| Formula | Space group | Functional | Result | observed |
|---|---|---|---|---|
| GaAuHf4N2 | P-6m2 | r²SCAN | elastic stiffness constant C11 308 GPa; elastic stiffness constant C12 99.7 GPa; elastic stiffness constant C13 122 GPa; elastic stiffness constant C33 313 GPa; elastic stiffness constant C44 103 GPa | - |
| Au4AgMg5 | P4/mmm | r²SCAN | mean net atomic charge of Mg from Bader analysis 1.61 e; mean net atomic charge of Ag from Bader analysis -1.35 e; mean net atomic charge of Au from Bader analysis -1.67 e | - |
| β-arsenic(III) telluride | R-3m | r2SCAN+rVV10 | hole effective mass in the ab plane 0.27 m_e; hole eff. mass (c direction) 0.21 m_e | As2Te3 (monoclinic, P21/c): hole mass 0.5 m_e (density-of-states) |
| AcKTe2 | R-3m | r2SCAN+rVV10 shifted to the HSE06 gap | n_∞ 2.34; high-frequency dielectric constant ε_∞ 5.48; n at 589 nm 2.54; long-wavelength refractive-index anisotropy 0.117; optical birefringence at 589 nm 0.175; direct absorption onset at α = 1 μm⁻¹ 2.97 eV | - |